First-principles data

HSE06 hybrid DFT predicts that a defect pair of substitutional oxygen on the nitrogen site and substitutional phosphorus on the silicon site in beta-Si₃N₄ (charge +1, spin 1/2, on the N site with 3 Si at a mean 1.73 Å, about Cs symmetry, nucleus: N with 3 Si at 1.74 to 1.75 Å, 2.61 Å from the atom with the most spin) (remark: this charge is never the stable one) has a ¹⁴N isotropic hyperfine coupling constant of 4.99 MHz, an axial part b of the ¹⁴N hyperfine interaction (A∥ = a_iso + 2b) of 3.08 MHz, a ¹⁴N nuclear quadrupole coupling constant of -1.94 MHz, an EFG asymmetry parameter η of 0.20, a net spin within the atom's Voronoi cell of 0.058 electrons and a s-orbital spin population in the atom's PAW sphere of 0.002 electrons.